Calculated properties

β-Ga2O3 (C2/m) with substitutional Se_Ga at a concentration of 1.6×10²¹ cm⁻³ (4.17% of Ga sites) (periodically repeated neutral dopants, site with 4 O neighbors and point symmetry m, r2SCAN lattice constants of the pristine host, no SOC) was studied in TASK on r2SCAN geometries (remark: not checked against measurements; another form is close in energy, and other methods may prefer it), where its calculated centroid of the lowest minority-spin in-gap impurity band above the VBM equals 1.10 eV, its calculated onset of the lowest minority-spin impurity band in the gap relative to E_VBM equals 0.82 eV, its calculated top of the lowest minority-spin impurity band in the gap above the valence band edge equals 1.19 eV, its occupation of the lowest in-gap minority-spin impurity band equals 100 %, its selenium share of the lowest minority-spin impurity-derived band in the band gap equals 16 % and its lowest minority-spin in-gap IB weight on Se's neighbors equals 67 %. C atoms randomly occupying interstitial sites in AlCo in Pm-3m (concentration of 2.8 per 100 lattice sites, magnetic moments initialized parallel) was studied in GGA-PBEsol, where its N(EF) equals 0.49 states/(eV atom). An ordered monolayer of the alcohol C18H38O (R-OH → RO* + H*, R = octadecyl, H* on a surface anion) on bare tetragonal SrTiO3(001), TiO2-ended (packing density 3.3 molecules/nm², 1 per supercell) was studied in BEEF-vdW on rev-vdW-DF2 geometries (remark: this kind of calculation missed its lab check; such changes were mostly too negative), where its ΔWF upon coating (vacuum-level offset, band bending not included) equals -0.62 eV. An added Cl atom (bonded to 3 Mo at 2.45 to 2.46 Å; 1.5 Å into the monolayer MoS2 from the interface) at Cl on S's site with added H (charge +2; 0.6 Å into the monolayer MoS2 from the interface) in a stack of amorphous HfO2 film on a monolayer of MoS2 was studied in r2SCAN ΔSCF on HSE06+D3(BJ) geometries (remark: atoms' shifts narrowly missed their lab check; one small model of the interface), where its Cl 2p3/2 binding energy referenced to the valence band maximum of monolayer MoS2, single-line calibrated equals 199.53 eV. Cl at the O position in corundum (Al2O3) (spin state with total moment 1 μB for defect charge 0 and 0 μB for defect charge -1) was studied in HISS (remark: one charge is never the lowest (negative U)), where its configuration-coordinate difference ΔQ between the q = 0 and q = -1 equilibrium geometries equals 2.13 amu^½ Å and its largest single-atom relaxation between charge states 0 and -1 equals 0.24 Å. An O atom (bonded to 2 In and 1 Ga; 3.26 Å from the defect) at an O vacancy holding one H (charge -1; as H on metal; the missing O was bonded to 1 In, 1 Ga and 1 Zn; nearest metals Ga at 1.7 Å, Zn at 1.7 Å, In at 2.4 Å, Ga at 2.6 Å and In at 2.9 Å) in amorphous InGaZnO4 was studied in r²SCAN (remark: such values missed their lab check; a learned potential made the glass; it may ionize in a larger cell; metals trap two of the electrons, and in HSE06 such forms are almost never as stable as charge +1), where its ¹⁷O quadrupolar coupling constant C_Q equals 5.43 MHz and its EFG asymmetry parameter η equals 0.50. Within r2SCAN on HSE06 geometries, the Al–vacancy complex (Al_{C}–V_{C}) in diamond (C) (charge 0, spin 1/2, about Cs symmetry, nucleus: C with 3 C at 1.50 to 1.52 Å and 1 Al at 2.02 Å, 3.0 Å from the atom with the most spin, mean of 2 alike) is found to have a local spin population from Voronoi analysis of 0.019 electrons. Be diffusion via vacancies in TiSi2 in Cmcm (Si-site substitution plus Si vacancy, a < c < b cell convention) was studied in RPBE on r2SCAN geometries (remark: not checked against measurements; activation energies built on it missed their lab check), where its activation energy for migration within the (010) plane equals 1.06 eV, its upper bound on the 3D migration barrier equals 1.67 eV and its peak energy of the highest impurity–vacancy exchange step, measured from the most strongly bound impurity–vacancy pair equals 1.06 eV. the reaction Ni(CH2CHCH2)2(g) + 2 Si2H6(g) → NiSi2(s) + 2 SiH3CH2CHCH2(g) + 3 H2(g) was studied in CCSD(T) with measured sublimation enthalpies and rev-vdW-DF2's formation energy of the solid, where its 298 K reaction enthalpy equals -3.01 eV. I-doped 2H-MoSe2 (P63/mmc, 6.25% of Se sites substituted, 2.0×10²¹ cm⁻³) (layered bulk, neutral dopants in a periodic supercell, undoped r2SCAN+rVV10 lattice parameters, without SOC) was studied in TASK on r2SCAN+rVV10 geometries (remark: not checked against measurements), where its doping-induced shift of the lowest sublevel of the split conduction band edge (majority spin) equals -0.544 eV, its lowest majority-spin CBM sublevel spectral weight equals 23 %, its doping-induced shift of the second-lowest sublevel of the split conduction band edge (majority spin) equals -0.165 eV, its majority-spin weight of the second-lowest level split from the CBM equals 49 %, its energy shift with doping of the third-lowest level split from the conduction band edge (majority spin) equals 0.094 eV and its spectral weight of the third-lowest component of the split conduction band edge, spin majority equals 8 %. In on Zn's site next to a vacancy of Zn in wurtzite ZnO in P63mc (net spin 1 μB at charge 0 and 0 μB at charge -1) was studied in HSE, where its configuration-coordinate difference ΔQ between the q = 0 and q = -1 equilibrium geometries equals 2.44 amu^½ Å and its largest single-atom relaxation between charge states 0 and -1 equals 0.16 Å. polar orthorhombic ZrO2 (space group Pca2_1) with 3.12% of the cations replaced by La and 1.56% of the anions replaced by H (fully relaxed, one Zr31LaO63H SQS, lowest unconstrained polarization switching pathway found for 32 f.u.) was studied in HSE06 on r2SCAN+rVV10 geometries, where its calculated bandgap (at the transition state) equals 5.55 eV.